Computed values

Q: What does r2SCAN+rVV10 give for the reaction GeH4 → GeH3* + H* on a-HfO2 with an OH site density of 6.7 sites/nm² (simulation cell cross-section 1.19 nm²) (remark: one patch of a glass that a learned potential made)?
A: The Ge-O distance at the transition state (a bond that the reaction forms) is 1.86 Å, the H-Hf distance at the transition state (a bond that the reaction forms) is 1.93 Å, the Ge-H distance at the transition state (a bond that the reaction breaks) is 2.17 Å and the lower bound on the transition state's imaginary frequency is 76 cm-1.

Q: What does DLPNO-CCSD(T)/CBS//B3LYP-D4 plus ωB97M-V/SMD solvation with no outer waters and a literature proton hydration energy give for [GeCl3(OH)3]²⁻ + H⁺ + Cl⁻ ⇌ [GeCl4(OH)2]²⁻ + H2O in water (remark: not checked against measurements, and ωB97M-V/SMD's mean absolute error on binding constants is 8.1 log units)?
A: The log10 of the equilibrium constant at 25 °C is 8.4.

Q: What does RPBE ΔSCF on r2SCAN+rVV10 geometries give for a C atom (bonded to H, C and S, and to 2 Mo of the surface) of intact adsorbed thiophene on adsorbate-free Mo (110) facet (at a coverage of 0.89/nm²) (remark: its lab check passed, but had no case like this; at best metastable, as a reacted form is lower)?
A: The core-level C 1s binding energy (from the Fermi level, calibrated to one measured line) is 284.87 eV.

Q: What does RPBE give for fluorine diffusion along the Σ5 (210)[001] symmetric tilt grain boundary in fcc aluminum (remark: the same calculation in r2SCAN missed its lab check)?
A: The segregation energy from its most stable site in bulk Al (negative if bound) is -0.63 eV.

Q: What does RPBE//rev-vdW-DF2 give for an adlayer of NH2 on Al/Sc-terminated Al3Sc(111) (1.16 nm² cell) (remark: not checked against measurements)?
A: The mean formation energy per adsorbate (11.2 per nm², against NH3(g) and H2(g)) is -0.11 eV and the mean formation energy per adsorbate (12.1 per nm², against NH3(g) and H2(g)) is 0.04 eV.

Task: estimate the r2SCAN+rVV10 result for a C atom (in C4F5; bonded to F and 2 C, and to Ru of the surface; one of 2 alike) of reacted hexafluorobutadiene (split into F (on Ru) and C4F5 (on O and Ru)) on O-precovered Ru(0001) (0.25 ML, hcp sites, 2×2) (at a coverage of 0.99/nm²) (remark: other products may be lower).
Answer: bond length C-F 1.38 Å, shortest bond length C-C 1.50 Å, longest bond length C-C 1.53 Å, bond length C-Ru (to the surface) 2.17 Å and height above the adsorbate-free surface's top heavy atom 0.8 Å

Q: What does DFT (r2SCAN) give for near-interface oxygen vacancy in a-HfO2/a-InGaZnO4 (distance to interface 2 = 6.5 Å, in a-InGaZnO4, nearest neighbors 1 × Ga, 1 × In, 1 × Zn) (remark: one site in one model; a metastable level in HSE06; the glass itself may hold the carrier; the same calculation in HSE06 missed its lab check)?
A: The transition level above valence band of amorphous InGaZnO4 (+1/0) is 0.78 eV.

Task: estimate the HSE06 on r2SCAN geometries result for a Ga atom (neighbours O at 1.87, 1.87, 1.89 and 2.02 Å; nearest metal Ga at 2.77 Å; 1.95 Å from the defect) at an O vacancy holding one H (charge 0; as H on metal; the missing O was bonded to 4 Ga; nearest metals Ga at 1.6 Å, Ga at 2.0 Å, Ga at 2.2 Å, Ga at 2.2 Å and Ga at 3.3 Å) in amorphous Ga2O3 (remark: a learned potential made the glass; it may ionize in a larger cell; this form is never the stable one in HSE06).
Answer: net s spin on the atom (in its PAW sphere) 0.047 electrons, net p spin on the atom (in its PAW sphere) 0.047 electrons and net d spin on the atom (in its PAW sphere) 0.016 electrons

Task: estimate the r2SCAN with HSE06 band edges result for indium at the aluminum position (In_{Al}) in YAl3N4 (Cm) (ordered compound, not a random alloy, Wyckoff site 2a, 4 × N at d_avg = 1.96 Å, Δμ_i = 0 for every element i (relative to the pure element)) (remark: a lower state may be missing; not checked against measurements).
Answer: formation energy with Fermi level in mid gap 2.45 eV and most stable charge with Fermi level in mid gap 0.00 e

Q: What does transition-state theory on rev-vdW-DF2//r2SCAN+rVV10 give for the reaction O-H* + B2H6 → O-B2H5* + H2 on a-Al2O3 with an OH site density of 7.2 sites/nm² (1.11 nm² surface unit cell, gas-phase pressure of 10 Pa) (remark: this method missed its lab check on sticking probabilities; a higher saddle may lie on the way; includes a surface proton's move; one patch of a glass that a learned potential made; other bonds change too; the slab has a lower form)?
A: The Arrhenius activation energy of the reaction from the adsorbed state (250 °C) is 0.62 eV and the log10 of the rate constant of the reaction from the adsorbed state in s⁻¹ (250 °C) is 5.8.

Q: What does scalar-relativistic MP2 give for an isolated pair of neutral Ru and Re atoms (lowest electronic state found, relative to the separate atoms) (remark: not checked against measurements)?
A: The interaction energy (0.35 Å apart) is 10947.6 eV and the interaction energy (0.4 Å apart) is 7494.5 eV.

Task: estimate the PBE0-D3(BJ)//ωB97X-D3(BJ) result for the gas-phase oxygen transfer Ir(acac)(CO) + N2O → IrO(acac)(CO) + N2 (acac: acetylacetonate) (remark: the same calculation in ωB97M-V missed its lab check on activation energies; strong spin-orbit coupling is left out).
Answer: activation enthalpy at 298 K (from separated reactants, triplet path) 71.6 kJ/mol

Q: What does transition-state theory on ωB97M(2)//PBE0-D3(BJ) give for the gas-phase reaction AlH2(OiPr) → AlH2(OH) + propene (remark: not checked against measurements)?
A: The log10 of the high-pressure rate constant in s⁻¹ (200 °C) is -15.2, the log10 of the high-pressure rate constant in s⁻¹ (300 °C) is -10.1 and the log10 of the high-pressure rate constant in s⁻¹ (400 °C) is -6.5.

Task: estimate the DFT (r2SCAN) result for Si-terminated fluorite NiSi2(111) under a thin melt-quenched TaN layer (44 added atoms per nm², averaged over 2 structures, slab cut so its surface layer lies 0.78 Å above the subsurface (Ni) layer, lateral cell area 151 Å²) (remark: a learned potential made the layer).
Answer: mean Ni-N bond length between added atoms and the substrate 1.92 Å, mean Ni-Ta bond length between added atoms and the substrate 2.95 Å, mean Si-N bond length between added atoms and the substrate 1.82 Å and mean Si-Ta bond length between added atoms and the substrate 2.75 Å

Q: What does scalar-relativistic LDA give for the nitrogen–silver neutral-atom pair in isolation (ΔE = E_pair − ΣE_atom, lowest electronic state identified) (remark: not checked against measurements)?
A: The interaction energy (1.6 Å apart) is -0.816 eV, the interaction energy (1.8 Å apart) is -2.015 eV and the interaction energy (2 Å apart) is -2.127 eV.

Q: What does hybrid DFT (HSE06) give for F on Ge's site in GeSi3 (P-4m2) (an ordered alloy, with the pure elements as reservoirs) (remark: not checked against measurements)?
A: The formation energy with Fermi level in mid gap is -0.01 eV, the most stable charge with Fermi level in mid gap is 0.00 e, the formation energy with Fermi level at valence band top (charge +1) is -0.30 eV, the formation energy with Fermi level at valence band top (charge 0) is -0.01 eV and the formation energy with Fermi level at valence band top (charge -1) is 0.81 eV.

Task: estimate the r2SCAN+rVV10 result for initially bare TiN(100), after adsorbing 5.6 O per nm² (0.71 nm² cell) (remark: a rebuilt layer, which a real surface needn't reach).
Answer: mean Bader charge (added O bonded to 2 Ti) -1.13 e and mean O-Ti bond length (added O bonded to 2 Ti) 1.811 Å

Q: What does HSE06 on r2SCAN geometries give for an In atom (bonded to 5 O at 2.08 to 2.20 Å) in amorphous InGaZnO4 generated with a cooling rate of 270 K/ps (quenched structure 8, no defects) (remark: such values missed their lab check, which had only other elements; a learned potential made the glass)?
A: The quadrupole coupling C_Q of ¹¹⁵In is 275 MHz.

Task: estimate the PBEsol (partly with r2SCAN force constants) + T-matrix and Boltzmann transport result for silicon at the indium position (Si_{In}) in zinc blende InP (F-43m) (q = +1, defect density 1×10²⁰ cm⁻³, RTA at 300 K, without phonon-carrier scattering) (remark: the same calculation in r2SCAN missed its lab check on dopants that give free carriers; the defect's scattering is probably a little low).
Answer: phonon frequency (below which 50% of the heat is carried) 1.2 THz and phonon mean free path (below which 50% of the heat is carried) 490 nm

Task: estimate the PW6B95-D3(BJ)//ωB97X-D3(BJ) result for the gas-phase abstraction RhH(CO)4 + H → Rh(CO)4 + H2 (remark: the same calculation in ωB97M-V missed its lab check on activation energies).
Answer: activation enthalpy at 298 K (from separated reactants, doublet path) -2.7 kJ/mol

Task: estimate the HSE06 on r2SCAN+rVV10 geometries result for wurtzite Ga0.75Sc0.25N containing 12.5 at.% boron relative to total cations (0 GPa, one Ga30Sc12B6N48 quasirandom supercell, spatially uniform +P to −P switching through P6_3/mmc) (remark: not checked against measurements).
Answer: switching barrier 260.1 meV per formula unit

Q: What does scalar-relativistic r2SCAN give for the carbon–potassium neutral-atom pair in isolation (best candidate found for the electronic ground state)?
A: The highest occupied orbital energy (0.1 Å apart) is -3.36 eV, the highest occupied orbital energy (0.125 Å apart) is -3.45 eV, the highest occupied orbital energy (0.15 Å apart) is -3.59 eV, the highest occupied orbital energy (0.2 Å apart) is -3.78 eV, the highest occupied orbital energy (0.25 Å apart) is -3.81 eV and the highest occupied orbital energy (0.3 Å apart) is -3.77 eV.

Q: What does hybrid DFT (HSE06) give for hafnium at the aluminum position (Hf_{Al}) in ordered Sc0.125Al0.875N (Cm) (ordered compound, not a random alloy, Wyckoff site 2a, 4 × N at d_avg = 1.91 Å) (remark: spin-orbit coupling matters here, and is left out; less sure for a partly filled d or f shell; a lower state may be missing; the host's gap may be too narrow; this method missed its lab check)?
A: The transition level above valence band (+1/0) is 4.71 eV, the transition level below conduction band (+1/0) is 0.67 eV, the transition level above valence band (0/-1) is 4.98 eV and the transition level below conduction band (0/-1) is 0.40 eV.

Q: What does transition-state theory on optB88-vdW//r2SCAN+rVV10 give for the reaction N-H* + Mo(NtBu)2(NMe2)2 → N-Mo(NtBu)2(NMe2)* + HNMe2 (Mo(NtBu)2(NMe2)2 = bis(tert-butylimido)bis(dimethylamido)molybdenum) on amorphous Si3N4, surface groups: 4.3 NH2/nm² + 4.3 NH/nm² (2.33 nm² surface unit cell, gas-phase pressure of 10 Pa) (remark: r2SCAN+rVV10 missed its lab check on sticking probabilities; its edge-sharing tetrahedra may be unusually reactive; one patch of a glass that a learned potential made; the slab has a lower form)?
A: The Arrhenius activation energy of the reaction from the adsorbed state (250 °C) is 0.67 eV, the log10 of the rate constant of the reaction from the adsorbed state in s⁻¹ (250 °C) is 3.5, the log10 of the reverse rate constant in s⁻¹ (250 °C) is 11.5 and the log10 of the reaction probability per collision (250 °C) is -4.0.

Q: What does hybrid DFT (HSE06) give for indium at the tungsten position (In_{W}) in 2H-WSe2 (remark: not checked against measurements)?
A: The transition level above valence band (0/-1) is 0.61 eV, the transition level below conduction band (0/-1) is 0.90 eV, the transition level above valence band (-1/-2) is 1.16 eV and the transition level below conduction band (-1/-2) is 0.36 eV.

Q: What does HSE06 (partly with r2SCAN force constants) + T-matrix and Boltzmann transport give for tellurium at the arsenic position (Te_{As}) in zinc blende InAs (F-43m) (+1 charge state, excluding phonon scattering by free carriers) (remark: the same calculation in r2SCAN missed its lab check on dopants that give free carriers; the defect's scattering is probably a little low)?
A: The lattice thermal conductivity at 300 K (1e17 defects/cm³) is 27.2 W/(m K), the lattice thermal conductivity at 300 K (1e18 defects/cm³) is 27.1 W/(m K), the lattice thermal conductivity at 300 K (1e19 defects/cm³) is 25.8 W/(m K), the lattice thermal conductivity at 300 K (1e20 defects/cm³) is 19.7 W/(m K) and the lattice thermal conductivity at 300 K (1e21 defects/cm³) is 10.4 W/(m K).

Task: estimate the HISS result for Pt on Si's site next to interstitial H in diamond cubic Si (Fd-3m) (net spin 1 μB at charge 0 and 0 μB at charge -1) (remark: the spin is unsure; the carrier changes its orbital on the way; such barriers missed their lab check, and real ones can be far lower).
Answer: Marcus capture barrier (hole capture at charge -1) 0.73 eV

Q: What does rev-vdW-DF2 on r2SCAN+rVV10 geometries give for one H2 molecule in a-SiCN:H with 39 at.% H (modeled as Si36N22C28H54) (remark: not checked against measurements; the glass is a bond-switching model; in some cells what the saddle joins is unconfirmed, or the top is approximate, as no saddle converged)?
A: The barrier to permeation (highest point of the easiest path through the glass, relative to the free gas, median over 5 cells) is 0.16 eV and the barrier to diffusion (highest point of the easiest path through the glass, relative to the lowest site, median over 5 cells) is 0.29 eV.

Q: What does rev-vdW-DF2 give for AlH2 adsorbed on NiAl(110) exposing both Al and Ni atoms (remark: this method missed its lab check)?
A: The formation energy (against Al(s) and H2(g)) is -0.63 eV.

Q: What does ωB97M-V//PBE0-D3(BJ) give for the gas-phase reaction BBr3(NCMe) → BBr3 + MeCN (NCMe: acetonitrile) (remark: this method missed its lab check)?
A: The bond dissociation enthalpy at 298 K is 43.8 kJ/mol, the Gibbs energy of reaction at 298 K and 1 bar is -2 kJ/mol, the Gibbs energy of reaction at 500 K and 1 bar is -35 kJ/mol and the Gibbs energy of reaction at 700 K and 1 bar is -68 kJ/mol.

Q: What does rev-vdW-DF2 give for SiHBr3 adsorbed on Si-terminated tetragonal WSi2(112)?
A: The longest Br-Si bond length within the adsorbate is 2.23 Å and the Si-H bond length within the adsorbate is 1.48 Å.

Q: What does r2SCAN+rVV10//rev-vdW-DF2 give for the reaction NH3* + Cl* → NH2* + HCl* on Al/Co-terminated CoAl(110) (remark: not checked against measurements; the slab's lower magnetic state isn't used)?
A: The reaction energy (each species adsorbed separately) is 1.86 eV.